Simulation summary

am-InGaZnO4, Ga atom (bonded to 4 O; 3.77 Å from the defect) at an O vacancy (charge +2; the missing O was bonded to 3 In and 1 Zn; nearest metals In at 2.2 Å, In at 2.4 Å, Zn at 2.5 Å, In at 2.5 Å and Zn at 3.1 Å); HSE06 on r2SCAN geometries (remark: such values missed their lab check; a learned potential made the glass); ⁷¹Ga quadrupole coupling C_Q (eQV_zz/h): -18.1 MHz